Simulation summary

## SiC in P6₃mc, C-site Si at the Si core of the vacancy-type Frank partial dislocation, 4H, 1/4[0001] Burgers vector, ⟨11-20⟩ line, (0001) fault, lowest core configuration found, one defect per 12.3 Å of dislocation line
r2SCAN results
dNN(Si) at the dislocation core, q = 0: 2.22 Å
Loewdin partial charge of the silicon atom at the dislocation core, for overall defect charge 0: -0.15 e
core-centre distance of the minimum-energy site, charge 0: 2.6 Å
excess Voronoi cell volume in the defect-free core at its preferred segregation site (charge state 0): 19.3 %

## InP in F-43m, substitutional Si on the In site at the P core of the Lomer edge dislocation, Burgers vector 1/2⟨110⟩, line along ⟨110⟩, glide plane (001), core structure: 5/7 ring, one defect per 16.7 Å of line
r2SCAN results
remark: the crystal between the cell's cores is strongly sheared
dNN(Si) at the dislocation core, q = +1: 2.24 Å
Loewdin partial charge of the silicon atom at the dislocation core, for overall defect charge +1: 0.51 e
core-centre distance of the minimum-energy site, charge +1: 4.7 Å
excess Voronoi cell volume in the defect-free core at its preferred segregation site (charge state +1): -8.1 %